| Formula | Space group | System | Method | Remark | Result |
|---|---|---|---|---|---|
| gallium zinc oxide (amorphous, 1 Ga per 1 Zn) | - | Ga atom (with a share of the trapped electrons; neighbours O at 1.85, 1.87 and 1.94 Å; nearest metal Ga at 2.59 Å; 3.73 Å from the defect) at interstitial H (charge -1; as a hydroxyl; nearest metals Zn at 2.2 Å, Zn at 2.4 Å, Ga at 2.5 Å, Ga at 3.0 Å and Ga at 3.0 Å) | HSE06 ΔSCF on r2SCAN geometries | not checked against measurements; a learned potential made the glass; metals trap two of the electrons; includes a lasting rearrangement of the glass; without the cell's charged background, about 0.2 eV higher per unit of positive charge | Ga 2p chemical shift in binding energy, referenced to the average of all Ga sites in the defect-free film -0.34 eV |
| am-InGaZnO₄ | - | Ga atom (neighbours O at 1.86, 1.90 and 1.90 Å; H at 1.54 Å; nearest metal Ga at 3.16 Å; 1.54 Å from the defect) at an O vacancy with one H 2.3 Å away (charge -1; as H on metal; the missing O was bonded to 1 In and 2 Ga; the metals nearest to the vacant site are Ga at 1.5 Å, Zn at 1.6 Å, Zn at 2.3 Å, Ga at 2.5 Å and Ga at 3.0 Å) | r2SCAN ΔSCF | not checked against measurements; a learned potential made the glass; metals trap two of the electrons, and in HSE06 such forms are almost never as stable as charge +1; without the cell's charged background, about 0.2 eV higher per unit of positive charge | Ga 2p chemical shift in binding energy, referenced to the average of all Ga sites in the defect-free film 0.16 eV |
| gallium zinc oxide (amorphous, 1 Ga per 2 Zn) | - | Ga atom (with a share of the trapped electrons; neighbours O at 1.84, 1.88 and 1.92 Å; nearest metal Zn at 2.53 Å; 1.54 Å from the defect) at an O vacancy (charge 0; the missing O was bonded to 2 Ga and 2 Zn; nearest metals Ga at 1.5 Å, Zn at 1.5 Å, Ga at 1.9 Å, Zn at 2.9 Å and Ga at 3.5 Å) | r2SCAN ΔSCF | not checked against measurements; a learned potential made the glass | Ga 2p chemical shift in binding energy, referenced to the average of all Ga sites in the defect-free film -0.60 eV |
| zincblende gallium(III) arsenide | - | Se incorporated on the As sublattice neighboring H at an interstitial site, charge 0, atom: Ga with 1 H at 1.62 Å and 3 As at 2.42 Å, 1.6 Å from the defect | HSE06 ΔSCF on r2SCAN geometries | such values missed their lab check, which had only other elements; one k-point can split like atoms by about 0.3 eV | Ga 2p XPS chemical shift relative to the defect-free host -0.47 eV |
| amorphous Ga-Zn oxide (Ga:Zn = 5:1) | - | Ga atom (with a share of the trapped electrons; neighbours O at 1.80, 1.90 and 1.96 Å; nearest metal Ga at 2.35 Å; 1.77 Å from the defect) at an O vacancy holding one H (charge -1; as H on metal; the missing O was bonded to 3 Ga; nearest metals Ga at 1.8 Å, Ga at 1.8 Å, Ga at 1.9 Å, Zn at 3.6 Å and Ga at 3.6 Å) | HSE06 ΔSCF on r2SCAN geometries | not checked against measurements; a learned potential made the glass; metals trap two of the electrons; without the cell's charged background, about 0.2 eV higher per unit of positive charge | Ga 2p chemical shift in binding energy, referenced to the average of all Ga sites in the defect-free film -1.00 eV |
| Al2O3 on GaN(0001) | - | Ga atom (bonded to 1 H at 1.82 Å and 4 N at 1.98 to 2.06 Å; bonded to the added H; 3.4 Å into the GaN from the interface at the Ga face (0001) of GaN) at interstitial H (charge -1; 2.7 Å into the GaN from the interface at the Ga face (0001) of GaN) in a stack | HSE06 ΔSCF | atoms' shifts narrowly missed their lab check; one small model of the interface; the glass has partly ordered | E_B(Ga 2p) − ⟨E_B⟩(Ga 2p inside defect-free GaN) -0.58 eV |
| wurtzite GaN | P63mc | S on N's site next to Sc on Ga's site, charge +1, atom: Ga with 3 N at 1.91 to 1.92 Å and 1 S at 2.25 Å, 2.3 Å from the defect | PBEsol ΔSCF on r2SCAN geometries | such values missed their lab check, which had only other elements | Ga 2p XPS chemical shift relative to the defect-free host 0.65 eV |
| amorphous 1:3:6 indium-gallium-zinc oxide | - | Ga atom (neighbours O at 1.85, 1.89, 1.89 and 1.91 Å; nearest metal Ga at 2.95 Å), quenched structure 6, no defects | HSE06 ΔSCF on r2SCAN geometries | not checked against measurements; a learned potential made the glass | Ga 2p chemical shift in binding energy, referenced to the average of all Ga sites in the defect-free film 0.41 eV |
| indium gallium oxide (amorphous, 1 In per 2 Ga) | - | Ga atom (neighbours O at 1.81, 1.95 and 1.96 Å; H at 1.54 Å; nearest metal Ga at 3.11 Å; 1.54 Å from the defect) at an O vacancy holding one H (charge -1; as H on metal; the missing O was bonded to 3 Ga; nearest metals Ga at 1.9 Å, Ga at 2.2 Å, Ga at 2.5 Å, Ga at 2.5 Å and Ga at 2.9 Å) | HSE06 ΔSCF on r2SCAN geometries | not checked against measurements; a learned potential made the glass; metals trap two of the electrons, and in HSE06 such forms are almost never as stable as charge +1; includes a lasting rearrangement of the glass; without the cell's charged background, about 0.2 eV higher per unit of positive charge | Ga 2p chemical shift in binding energy, referenced to the average of all Ga sites in the defect-free film -0.23 eV |
| amorphous 2:1:3 indium-gallium-zinc oxide | - | metal with a share of the trapped electrons at interstitial H (charge -1; with two electrons trapped on metals) | r2SCAN ΔSCF | not checked against measurements; a learned potential made the glass; without the cell's charged background, about 0.2 eV higher per unit of positive charge; some sites may ionize in a larger cell; most sites include a lasting rearrangement of the glass; most sites are probably less stable than at charge +1 | mean Ga 2p core-level binding-energy shift over 5 Ga sites (relative to the Ga mean in the defect-free film) -0.40 eV; Ga 2p XPS binding-energy shift from the element's average in the defect-free film (lowest of 5 sites occupied by Ga) -0.71 eV; Ga 2p core-level shift (CLS) from the mean Ga 2p BE of the defect-free film, maximum across the 5 sites that are Ga -0.24 eV |
| indium gallium oxide (amorphous, 1 In per 1 Ga) | - | Ga atom (with a share of the trapped electrons; neighbours O at 1.86, 1.87 and 1.91 Å; nearest metal In at 2.60 Å; 4.75 Å from the defect) at interstitial H (charge -1; as a hydroxyl; nearest metals In at 2.4 Å, Ga at 2.6 Å, In at 2.8 Å, Ga at 3.1 Å and Ga at 3.3 Å) | HSE06 ΔSCF on r2SCAN geometries | not checked against measurements; a learned potential made the glass; metals trap two of the electrons, and in HSE06 such forms are almost never as stable as charge +1; without the cell's charged background, about 0.2 eV higher per unit of positive charge | Ga 2p chemical shift in binding energy, referenced to the average of all Ga sites in the defect-free film -0.40 eV |
| amorphous 2:1:1 indium-gallium-zinc oxide | - | Ga atom (neighbours O at 1.91, 1.93, 1.95 and 2.05 Å; H at 1.59 Å; nearest metal Ga at 3.00 Å; 1.59 Å from the defect) at an O vacancy holding one H (charge -1; as H on metal; the missing O was bonded to 1 In, 1 Ga and 1 Zn; nearest metals Zn at 1.5 Å, Ga at 1.8 Å, In at 2.0 Å, Ga at 2.7 Å and Zn at 3.5 Å) | r2SCAN ΔSCF | not checked against measurements; a learned potential made the glass; the structure isn't a minimum in HSE06; it may ionize in a larger cell; metals trap two of the electrons, and in HSE06 such forms are almost never as stable as charge +1; without the cell's charged background, about 0.2 eV higher per unit of positive charge | Ga 2p chemical shift in binding energy, referenced to the average of all Ga sites in the defect-free film -0.65 eV |
| amorphous 3:2:1 indium-gallium-zinc oxide | - | Ga atom (neighbours O at 1.87, 1.89, 1.92, 1.94 and 2.02 Å; nearest metal Ga at 3.05 Å; 2.59 Å from the defect) at interstitial H (charge +1; as a hydroxyl; nearest metals Ga at 2.4 Å, Ga at 2.6 Å, Ga at 2.6 Å, In at 2.6 Å and In at 2.9 Å) | HSE06 ΔSCF on r2SCAN geometries | not checked against measurements; a learned potential made the glass; without the cell's charged background, about 0.2 eV higher per unit of positive charge | Ga 2p chemical shift in binding energy, referenced to the average of all Ga sites in the defect-free film 0.34 eV |
| indium gallium oxide (amorphous, 1 In per 5 Ga) | - | Ga atom (with a share of the trapped electrons; neighbours O at 1.90, 1.92 and 1.98 Å; nearest metal Ga at 2.54 Å; 2.54 Å from the defect) at interstitial H (charge -1; as a hydroxyl; nearest metals Ga at 2.4 Å, Ga at 2.5 Å, Ga at 2.5 Å, Ga at 2.7 Å and Ga at 2.8 Å) | r2SCAN ΔSCF | not checked against measurements; a learned potential made the glass; metals trap two of the electrons, and in HSE06 such forms are almost never as stable as charge +1; without the cell's charged background, about 0.2 eV higher per unit of positive charge | Ga 2p chemical shift in binding energy, referenced to the average of all Ga sites in the defect-free film -0.37 eV |
| Al₂O₃ on GaSb(001) (Ga-term.) | - | Ga atom (bonded to 4 Sb at 2.63 to 2.67 Å; 6.7 Å into the GaSb from the interface) in a stack | r2SCAN ΔSCF on HSE06 geometries | atoms' shifts narrowly missed their lab check; one small model of the interface | Ga 2p core-electron binding energy shift (ΔCEBE), with the GaSb interior average set to zero 0.02 eV |
| amorphous Ga2O3 | - | Ga atom (with a share of the trapped electrons; neighbours O at 1.88, 1.90 and 1.94 Å; nearest metal Ga at 2.37 Å; 1.02 Å from the defect) at an O vacancy with one H 3.0 Å away (charge -1; as H on metal; the missing O was bonded to 3 Ga; the metals nearest to the vacant site are Ga at 1.0 Å, Ga at 1.8 Å, Ga at 2.5 Å, Ga at 3.0 Å and Ga at 3.2 Å) | r2SCAN ΔSCF | not checked against measurements; a learned potential made the glass; metals trap two of the electrons; includes a lasting rearrangement of the glass; without the cell's charged background, about 0.2 eV higher per unit of positive charge | Ga 2p chemical shift in binding energy, referenced to the average of all Ga sites in the defect-free film -0.48 eV |
| amorphous SiO₂ film on amorphous InGaZnO₄ | - | Ga atom (bonded to 3 O at 1.85 to 1.94 Å and 2 Zn at 2.74 to 2.79 Å; 1.6 Å from the defect's centre; 2.8 Å into the amorphous InGaZnO4 from the interface) at an O vacancy (charge 0; 2.2 Å into the amorphous InGaZnO4 from the interface) in a stack | HSE06 ΔSCF | atoms' shifts narrowly missed their lab check; one small model of the interface | Ga 2p chemical shift from the average binding energy in the bulk-like region of the amorphous InGaZnO₄ in the absence of the defect -0.02 eV |
| amorphous In-Ga-Zn oxide (In:Ga:Zn = 2:3:1) | - | Ga atom (neighbours O at 1.87, 1.87, 1.97 and 2.01 Å; H at 1.69 Å; nearest metal Ga at 3.19 Å; 1.69 Å from the defect) at an O vacancy with one H 4.2 Å away (charge -1; as H on metal; the missing O was bonded to 2 In and 2 Ga; the metals nearest to the vacant site are In at 1.6 Å, Zn at 1.8 Å, Ga at 1.9 Å, Ga at 3.1 Å and Ga at 3.6 Å) | HSE06 ΔSCF on r2SCAN geometries | not checked against measurements; a learned potential made the glass; it may ionize in a larger cell; metals trap two of the electrons, and in HSE06 such forms are almost never as stable as charge +1; without the cell's charged background, about 0.2 eV higher per unit of positive charge | Ga 2p chemical shift in binding energy, referenced to the average of all Ga sites in the defect-free film -0.73 eV |
| amorphous 3:1:1 indium-gallium-zinc oxide | - | Ga atom (with a share of the trapped electrons; neighbours O at 1.84, 1.87 and 1.88 Å; nearest metal In at 2.60 Å; 2.95 Å from the defect) at an O vacancy holding one H (charge -1; as H on metal; the missing O was bonded to 3 In and 1 Zn; nearest metals In at 2.0 Å, Zn at 2.2 Å, In at 2.3 Å, In at 2.3 Å and Ga at 3.0 Å) | HSE06 ΔSCF on r2SCAN geometries | not checked against measurements; a learned potential made the glass; it may ionize in a larger cell; metals trap two of the electrons, and in HSE06 such forms are almost never as stable as charge +1; includes a lasting rearrangement of the glass; without the cell's charged background, about 0.2 eV higher per unit of positive charge | Ga 2p chemical shift in binding energy, referenced to the average of all Ga sites in the defect-free film -0.90 eV |
| zinc-blende GaP | F-43m | N on P's site next to Si on Ga's site, charge -1, atom: Ga with 1 N at 1.95 Å and 3 P at 2.35 to 2.42 Å, 2.0 Å from the defect | HSE06 ΔSCF on r2SCAN geometries | such values missed their lab check, which had only other elements; one k-point can split like atoms by about 0.3 eV | Ga 2p XPS chemical shift relative to the defect-free host -0.22 eV |
| amorphous 1:1:4 indium-gallium-zinc oxide | - | nearest metal to an H on metal at an O vacancy holding one H (charge +1) | LAK ΔSCF on r2SCAN geometries | not checked against measurements; a learned potential made the glass; without the cell's charged background, about 0.2 eV higher per unit of positive charge; some sites include a lasting rearrangement of the glass | mean Ga 2p core-level binding-energy shift over 8 Ga sites (relative to the Ga mean in the defect-free film) 0.36 eV; Ga 2p XPS binding-energy shift from the element's average in the defect-free film (lowest of 8 sites occupied by Ga) 0.05 eV; Ga 2p core-level shift (CLS) from the mean Ga 2p BE of the defect-free film, maximum across the 8 sites that are Ga 0.63 eV; mean Zn 2p core-level binding-energy shift over 9 Zn sites (relative to the Zn mean in the defect-free film) 0.44 eV; Zn 2p XPS binding-energy shift from the element's average in the defect-free film (lowest of 9 sites occupied by Zn) 0.09 eV; Zn 2p core-level shift (CLS) from the mean Zn 2p BE of the defect-free film, maximum across the 9 sites that are Zn 0.95 eV |
| HfO2 on GaN(0001) | - | Ga atom (bonded to 3 N at 2.05 to 2.08 Å and 1 Hf at 2.96 Å; 3.8 Å from the defect's centre; 0.6 Å into the GaN from the interface at the Ga face (0001) of GaN) at an O vacancy (charge 0; 2.5 Å into the amorphous HfO2 from the interface at the Ga face (0001) of GaN) in a stack | PBEsol ΔSCF on HSE06 geometries | atoms' shifts narrowly missed their lab check; one small model of the interface; atoms move off their sites | defect-induced shift in the Ga 2p binding energy of the same atom -1.07 eV; initial-state part of the defect-induced Ga 2p BE shift (same atom, with vs. without the defect) -0.65 eV; final-state (screening) contribution to the Ga 2p binding energy shift relative to the same atom in the defect-free structure -0.42 eV |
| Al₂SiO₅/GaN(0001) | - | Ga atom (bonded to 3 N at 1.91 to 1.94 Å and 1 Cl at 2.19 Å; bonded to the added Cl; 1.1 Å into the GaN from the interface at the Ga face (0001) of GaN) at a Ga dangling bond (backed by three N) with added Cl (charge 0; 0.1 Å into the GaN from the interface at the Ga face (0001) of GaN) in a stack | HSE06 ΔSCF | atoms' shifts narrowly missed their lab check; one small model of the interface; includes a wider rearrangement of the stack | defect-induced shift in the Ga 2p binding energy of the same atom 0.76 eV |
| indium gallium oxide (amorphous, 2 In per 1 Ga) | - | Ga atom (neighbours O at 1.84, 1.87, 1.92 and 1.97 Å; H at 1.73 Å; nearest metal In at 3.11 Å; 1.73 Å from the defect) at an O vacancy with one H 4.3 Å away (charge -1; as H on metal; the missing O was bonded to 2 In and 1 Ga; the metals nearest to the vacant site are In at 1.8 Å, In at 2.0 Å, In at 2.2 Å, In at 2.3 Å and In at 3.8 Å) | LAK ΔSCF on r2SCAN geometries | not checked against measurements; a learned potential made the glass; it may ionize in a larger cell; metals trap two of the electrons, and in HSE06 such forms are almost never as stable as charge +1; without the cell's charged background, about 0.2 eV higher per unit of positive charge | Ga 2p chemical shift in binding energy, referenced to the average of all Ga sites in the defect-free film -0.45 eV |
| gallium zinc oxide (amorphous, 1 Ga per 5 Zn) | - | Ga atom (neighbours O at 1.84, 1.94, 1.95, 1.99 and 2.11 Å; nearest metal Zn at 2.90 Å), quenched structure 3, no defects | HSE06 ΔSCF on r2SCAN geometries | not checked against measurements; a learned potential made the glass | Ga 2p chemical shift in binding energy, referenced to the average of all Ga sites in the defect-free film 0.11 eV |
| amorphous In-Ga-Zn oxide (In:Ga:Zn = 1:3:2) | - | nearest metal to an H on metal at an O vacancy holding one H (charge +1) | HSE06 ΔSCF on r2SCAN geometries | not checked against measurements; a learned potential made the glass; without the cell's charged background, about 0.2 eV higher per unit of positive charge; some sites include a lasting rearrangement of the glass | mean Ga 2p core-level binding-energy shift over 18 Ga sites (relative to the Ga mean in the defect-free film) 0.36 eV; Ga 2p XPS binding-energy shift from the element's average in the defect-free film (lowest of 18 sites occupied by Ga) -0.03 eV; Ga 2p core-level shift (CLS) from the mean Ga 2p BE of the defect-free film, maximum across the 18 sites that are Ga 0.81 eV; mean core-level binding-energy shift ΔE_B of Ga 2p (14 sites bonded to 3 O and 1 H, zero at the Ga average of the defect-free film) 0.36 eV |
| slab of Al₀.₂₅Ga₀.₇₅N with Si₃N₄-covered polar faces | - | Ga atom (bonded to 3 N at 1.96 to 1.98 Å; 1.9 Å from the defect's centre; 5.8 Å into the Al0.25Ga0.75N from the interface at the metal face (0001) of Al0.25Ga0.75N) at an N vacancy (charge +1; 5.8 Å into the Al0.25Ga0.75N from the interface at the N face (000-1) of Al0.25Ga0.75N) in a stack | r2SCAN ΔSCF on HSE06 geometries | atoms' shifts narrowly missed their lab check; one small model of the interface | defect-induced shift in the Ga 2p binding energy of the same atom 0.22 eV |
| gallium zinc oxide (amorphous, 2 Ga per 1 Zn) | - | Ga atom (neighbours O at 1.80, 1.81, 1.86 and 1.89 Å; nearest metal Ga at 2.96 Å), quenched structure 4, no defects | r2SCAN ΔSCF | not checked against measurements; a learned potential made the glass | Ga 2p chemical shift in binding energy, referenced to the average of all Ga sites in the defect-free film -0.03 eV |
| Al₂O₃/Al₀.₂₅Ga₀.₇₅N(0001) | - | Ga atom (bonded to 3 N at 1.87 to 1.89 Å and 1 H at 1.91 Å; bonded to the added H; 3.5 Å into the Al0.25Ga0.75N from the interface at the N face (000-1) of Al0.25Ga0.75N) at interstitial H (charge +1; 5.4 Å into the Al0.25Ga0.75N from the interface at the N face (000-1) of Al0.25Ga0.75N) in a stack | r2SCAN ΔSCF on HSE06 geometries | atoms' shifts narrowly missed their lab check; one small model of the interface; the glass has partly ordered | defect-induced shift in the Ga 2p binding energy of the same atom 1.32 eV |
| amorphous HfO₂ film on amorphous In₃GaZn₂O₈ | - | Ga atom (bonded to 1 H at 1.69 Å and 3 O at 1.79 to 1.85 Å; bonded to the added H; 1.0 Å into the amorphous In3GaZn2O8 from the interface) at an O vacancy with added 2 H (charge +2; 0.4 Å into the amorphous In3GaZn2O8 from the interface) in a stack | HSE06 ΔSCF | atoms' shifts narrowly missed their lab check; one small model of the interface | defect-induced shift in the Ga 2p binding energy of the same atom 0.99 eV |
| amorphous HfO₂ film on amorphous InGaZn₄O₇ | - | Ga atom (bonded to 4 O at 1.85 to 1.87 Å; 3.8 Å from the defect's centre; 1.8 Å into the amorphous InGaZn4O7 from the interface) at an O vacancy with added 2 H (charge +4; 2.0 Å into the amorphous InGaZn4O7 from the interface) in a stack | r2SCAN ΔSCF on HSE06 geometries | atoms' shifts narrowly missed their lab check; one small model of the interface; includes a wider rearrangement of the stack; the passivant doesn't stay bonded at the defect | Ga 2p chemical shift from the average binding energy in the bulk-like region of the amorphous InGaZn₄O₇ in the absence of the defect 0.56 eV |
| amorphous In-Ga-Zn oxide (In:Ga:Zn = 4:2:3) | - | Ga atom (with a share of the trapped electrons; neighbours O at 1.89, 1.93 and 1.94 Å; nearest metal Zn at 2.68 Å; 1.66 Å from the defect) at an O vacancy holding one H (charge -1; as H on metal; the missing O was bonded to 1 In, 1 Ga and 2 Zn; nearest metals Ga at 1.7 Å, Zn at 1.9 Å, Zn at 1.9 Å, In at 2.6 Å and Ga at 3.2 Å) | r2SCAN ΔSCF | not checked against measurements; a learned potential made the glass; metals trap two of the electrons, and in HSE06 such forms are almost never as stable as charge +1; without the cell's charged background, about 0.2 eV higher per unit of positive charge | Ga 2p chemical shift in binding energy, referenced to the average of all Ga sites in the defect-free film -0.21 eV |